First-principles data

harmonic transition-state theory on r2SCAN+rVV10//rev-vdW-DF2 gives the reaction MoO2(NH)Br2* → MoO2(NH)Br* + Br* on Mo/N-terminated β-Mo2N(001) (remark: the same calculation in rev-vdW-DF2 missed its lab check on barriers; the program warned about an electronic state) a log10 of the backward rate constant in s⁻¹ (300 °C, per site at unit coverages) of -0.2.